Computed values

At the r2SCAN+U level, CoFeV$_{4}$O$_{12}$ in P1 shows a bulk modulus B of 63 GPa.
According to r²SCAN, Hf3VP4 in P3m1 has a bulk modulus B of 134 GPa.